Task: estimate the r²SCAN+rVV10 result for the band of the antisymmetric Al-F stretch of F bonded to two Al (one mode per cell) on amorphous Al2O3 surface with 7.2 fluorine atoms per square nanometer (1.1 nm² cell) (remark: one small patch, and a learned potential made the glass).
Answer: mean length of the bonds involved in the stretch 1.781 angstrom and Cartesian IFC between the bonded atoms in the bond direction 10.0 eV/Å²

Q: What does HSE06 on r²SCAN geometries give for an O atom (bonded to 3 Ga; 1.81 Å from the defect) at an O vacancy (charge +2; the missing O was bonded to 3 Ga; nearest metals Ga at 2.2 Å, Ga at 2.4 Å, Ga at 2.5 Å, Ga at 2.5 Å and Ga at 2.8 Å) in amorphous gallium zinc oxide with an atomic Ga:Zn ratio of 5:1 (remark: such values missed their lab check; a learned potential made the glass; includes a lasting rearrangement of the glass)?
A: The ¹⁷O NMR quadrupolar coupling parameter C_Q is 3.35 MHz.

Q: What does r²SCAN ΔSCF on r²SCAN+rVV10 geometries give for a surface O atom (bonded to 2 Hf, and to Ta of the adsorbate; 0.3 Å below the adsorbate-free surface's top heavy atom) beside intact adsorbed TaCl5 on bare m-HfO2(001) surface (coverage 0.95 per nm²) (remark: its lab check passed, but had no case like this; the surface is metastable, as it has a lower form; at best metastable, as a reacted form is lower)?
A: The O 1s core-level binding energy (CLBE, from the surface's pre-adsorption vacuum level, aligned to one measured peak) is 536.55 eV, the O 1s chemical shift referenced to the substrate's own O 1s line is 0.51 eV, the initial-state contribution to the substrate-referenced oxygen 1s binding-energy shift is 0.75 eV and the final-state component of the O 1s CLS (referenced to the substrate line) is -0.24 eV.

Task: estimate the r²SCAN with half a core hole result for an O atom (neighbours Ga at 1.88 Å (which has 4 O), Zn at 1.98 Å (4 O), In at 2.12 Å (6 O)) in amorphous oxide with a metal composition of In:Ga:Zn = 4:1:1 (defect-free, quenched sample 7, 1 eV broadening, energy scale calibrated to ZnO's measured peak) (remark: not checked against measurements; a learned potential made the glass).
Answer: O K-edge absorption intensity at the top of peak 1 of 4 (as a cross section) 0.90 Mb, O K-edge XAS intensity at the top of peak 2 of 4 (as a cross section) 1.21 Mb, photoabsorption cross-section σ at the 3rd of 4 O K-edge peaks 0.47 Mb and σ_peak (O K-edge, peak 4 of 4) 0.46 Mb